{"compound": "hexagonal Ti₄SbPN₂", "space_group": "P6̄m2", "method": "DFT-r2SCAN", "remark": "metallic, and in good metals electrons carry most of the heat", "K/μ": 2.52, "speed of sound (longitudinal) [km s⁻¹]": 6.83, "transverse elastic wave velocity v_t [km s⁻¹]": 3.48, "mean acoustic wave velocity [km s⁻¹]": 3.90, "Debye characteristic temperature [K]": 490, "κ_min [W/m-K]": 1.4}
{"compound": "cubic NbCo₄Cu", "space_group": "F4̄3m", "method": "DFT-r2SCAN", "optical reflectivity R at 450 nm [%]": 56, "optical reflectivity R at 550 nm [%]": 56, "optical reflectivity R at 633 nm [%]": 60, "optical reflectivity R at 650 nm [%]": 60}
{"compound": "rhombohedral Li₆BiP", "space_group": "R3̄m", "method": "r2SCAN shifted to the HSE06 gap + SOC", "real part of the refractive index at 589 nm with the electric field perpendicular to c": 3.43, "RI at 589 nm (along c)": 3.44}
{"compound": "Sc6GeP2Se3", "space_group": "C2/m", "method": "DFT-r2SCAN", "bulk elastic modulus [GPa]": 90}
{"compound": "monoclinic Sc₅ZrP₆", "space_group": "C2/m", "method": "DFT-r2SCAN", "bulk elastic modulus [GPa]": 109}
{"compound": "monoclinic RhPd₂Pt₂", "space_group": "C2/m", "method": "DFT-r2SCAN", "nearest-neighbour spacing d(Pt–Pt) [Å]": 2.74, "nearest-neighbour spacing d(Pd–Pd) [Å]": 2.75, "shortest Rh–Pt distance [Å]": 2.76}
{"compound": "orthorhombic Sc₂ZrN₂", "space_group": "Immm", "method": "DFT-r2SCAN", "remark": "metallic, and in good metals electrons carry most of the heat", "electronic thermal conductivity from the Wiedemann–Franz law at room temperature [W/m-K]": 26, "K/μ": 1.50, "speed of sound (longitudinal) [km s⁻¹]": 7.92, "transverse elastic wave velocity v_t [km s⁻¹]": 4.71, "mean acoustic wave velocity [km s⁻¹]": 5.21, "Debye characteristic temperature [K]": 641, "κ_min [W/m-K]": 1.6}
{"compound": "hexagonal YNi₂Zn", "space_group": "P6₃/mmc", "method": "DFT-r2SCAN", "average QTAIM charge of Y [e]": 1.66, "average QTAIM charge of Ni [e]": -0.76, "average QTAIM charge of Zn [e]": -0.14}
{"compound": "monoclinic CaMn(SO₄)₂", "space_group": "C2/m", "method": "r2SCAN+U", "average manganese spin moment with its induced spin polarisation included [Bohr magnetons]": 5}
{"compound": "triclinic KAg₂HfCl₈", "space_group": "P1̄", "method": "r2SCAN+rVV10", "shortest Ag–Cl distance [Å]": 2.42, "shortest Hf–Cl distance [Å]": 2.42, "shortest K–Cl distance [Å]": 3.04}
{"compound": "monoclinic RbK₂PdF₆", "space_group": "P2₁/c", "method": "DFT-r2SCAN", "volume [Å^3/atom]": 18.1}
{"compound": "orthorhombic Sr₄Al₃Sn", "space_group": "Pmm2", "method": "DFT-r2SCAN", "product of resistivity and electron mean free path along the least favourable axis [×10⁻¹⁶ Ω m²]": 90.3, "degree of transport spin polarisation [%]": -17}
{"compound": "V3W2", "space_group": "C2/m", "method": "DFT-r2SCAN", "Im ε_inter at ħω = 0.5 eV": 81, "Im ε_inter at ħω = 0.75 eV": 36, "Im ε_inter at ħω = 1 eV": 25, "Im ε_inter at ħω = 1.25 eV": 24, "Im ε_inter at ħω = 1.5 eV": 26, "Im ε_inter at ħω = 2 eV": 24}
{"compound": "hexagonal LaCu₂Si", "space_group": "P6₃/mmc", "method": "DFT-r2SCAN", "plasma energy ħω_p [eV]": 4.18, "root mean square (RMS) electron velocity on the Fermi surface [×10⁵ m/s]": 5.68, "product of resistivity and mean free path [×10⁻¹⁶ Ω m²]": 17.3, "lowest plasma frequency ω_p [eV]": 3.40, "largest intraband plasma frequency [eV]": 4.52, "best-axis ρλ [×10⁻¹⁶ Ω m²]": 15.9}
{"compound": "tetragonal TaVGe", "space_group": "P4/nmm", "method": "DFT-r2SCAN", "product of resistivity and electron mean free path along the least favourable axis [×10⁻¹⁶ Ω m²]": 17.8}
{"compound": "La6S5", "space_group": "C2/m", "method": "r2SCAN+rVV10", "volume [Å^3/atom]": 27.3}
{"compound": "hexagonal InGaS₃", "space_group": "P6₁", "method": "DFT-r2SCAN", "average volume of indium atoms by Bader partitioning [Å³]": 17.4, "average volume of gallium atoms by Bader partitioning [Å³]": 12.5, "average volume of sulfur atoms by Bader partitioning [Å³]": 29.9}
{"compound": "monoclinic AuVO₄", "space_group": "Cc", "method": "r2SCAN+rVV10", "shear modulus G [GPa]": 13.4, "Young modulus [GPa]": 35.1, "Poisson's ratio": 0.32, "density ρ [g/cc]": 5.77, "bulk modulus (K) [GPa]": 22.5, "universal elastic anisotropy index": 9.4}
{"compound": "monoclinic Cd₃(PO₄)₂", "space_group": "P2₁/c", "method": "DFT-r2SCAN", "electron band mass [m0]": 0.41}
{"compound": "rhombohedral LaYTe₂", "space_group": "R3̄m", "method": "r2SCAN+rVV10", "position of the reflectivity dip [nm]": 480, "reflectivity at the bottom of the spectral dip [%]": 10}
{"compound": "HfTiPd2Sn2", "space_group": "Pm", "method": "r2SCAN shifted to the HSE06 gap", "n(0)": 4.40, "ε_inf": 19.4, "refractive index at a wavelength of 589 nm": 5.26, "long-wavelength birefringence": 0.018, "birefringence at 589 nm": 0.175, "threshold energy for direct absorption of 1 per micrometer [eV]": 1.29}
{"compound": "monoclinic Mg₂HfPd₈", "space_group": "C2/m", "method": "DFT-r2SCAN", "DOS at the Fermi level (SOC included) [per eV per atom]": 0.46}
{"compound": "hexagonal Y₆NiAl₂", "space_group": "P6̄2m", "method": "DFT-r2SCAN", "EFG V_zz (Ni) [×10²¹ V/m²]": 7.61, "(V_xx − V_yy)/V_zz at the Ni site": 0.00, "Ni quadrupolar coupling magnitude [MHz]": 29.8, "highest zero-field quadrupole resonance frequency of the Ni nuclei [MHz]": 14.9, "EFG V_zz (Al) [×10²¹ V/m²]": 3.32, "(V_xx − V_yy)/V_zz at the Al site": 0.00}
{"compound": "triclinic Rb₂In₂B₂P₄O₁₆(OH)₂", "space_group": "P1̄", "method": "DFT-r2SCAN", "EFG V_zz (B) [×10²¹ V/m²]": 0.28, "(V_xx − V_yy)/V_zz at the B site": 0.30, "B quadrupolar coupling magnitude [MHz]": 0.271, "highest zero-field quadrupole resonance frequency of the B nuclei [MHz]": 0.138}
{"compound": "AgCrZrS4", "space_group": "Imma", "method": "r2SCAN shifted to the HSE06 gap", "refractive index n along [100] at λ = 589 nm": 3.50, "n_b(589 nm)": 3.64, "RI at 589 nm (along c)": 3.49}
{"compound": "tetragonal MgAg₅Ga", "space_group": "P4/mmm", "method": "DFT-r2SCAN", "Ga quadrupolar coupling magnitude [MHz]": 9.97, "highest zero-field quadrupole resonance frequency of the Ga nuclei [MHz]": 4.98}
{"compound": "hexagonal CrPd₅", "space_group": "P6̄2m", "method": "DFT-r2SCAN", "E_form [eV per atom]": -0.07}
{"compound": "rhombohedral Ca₂BiTaO₆", "space_group": "R3̄", "method": "DFT-r2SCAN", "electron effective mass in the ab plane [m0]": 0.73, "electron effective mass along c [m0]": 2.2}
{"compound": "tetragonal FeNi₂", "space_group": "I4₁/amd", "method": "DFT-r2SCAN", "volume [Å^3/atom]": 11.0}
{"compound": "tetragonal Y₂MnO₄(AsO₄)", "space_group": "I4̄m2", "method": "r2SCAN+U", "average QTAIM charge of Y [e]": 2.33, "average QTAIM charge of Mn [e]": 2.00, "average QTAIM charge of As [e]": 2.85, "average QTAIM charge of O [e]": -1.19}
{"compound": "tetragonal Na₂CuNbS₄", "space_group": "P4̄2m", "method": "r2SCAN+rVV10 shifted to the HSE06 gap", "threshold energy for direct absorption of 1 per micrometer [eV]": 3.22, "calculated absorption onset relative to the band gap [eV]": 0.21, "threshold energy for direct absorption of 10 per micrometer [eV]": 3.43, "direct contribution to the absorption coefficient at 589 nm [per μm]": 0.00, "ideal solar cell efficiency for a 0.5 μm thick absorber with direct absorption only [%]": 2.5}
{"compound": "PdPt3Si2", "space_group": "Pmc21", "method": "DFT-r2SCAN", "volume [Å^3/atom]": 14.6}